{"formula": "fcc lanthanum metal", "sg": "Fm-3m", "case": "spin polarization neglected", "expt.": "La (P63/mmc): cohesive energy 4.491 eV per atom; La (fcc, Fm-3m): density 6.18 g/cm³", "xc": "r2SCAN", "theoretical density [g/cm3]": 6.25, "E_coh [eV per atom]": 3.92, "electronic DOS g(E_F) [per eV per atom]": 1.967}
{"formula": "Na3PO4 (sodium orthophosphate)", "sg": "I-42m", "expt.": "Na3PO4 (P-421c): cohesive energy 3550.7 kJ/mol (298 K)", "xc": "r2SCAN", "theoretical density [g/cm3]": 2.69, "E_compound − E_competing phases [meV per atom]": 47, "E_coh [eV per atom]": 4.57}
{"formula": "PrMg2", "sg": "P4/nmm", "xc": "r2SCAN", "theoretical density [g/cm3]": 3.85, "E_compound − E_competing phases [meV per atom]": 10, "electronic DOS g(E_F) [per eV per atom]": 0.53}
{"formula": "cubic spinel Zn2GeO4", "sg": "Fd-3m", "expt.": "Zn2GeO4 (hexagonal, R-3): density 4.82 g/cm³", "xc": "r2SCAN", "theoretical density [g/cm3]": 6.15, "E_compound − E_competing phases [meV per atom]": 44, "E_coh [eV per atom]": 4.31}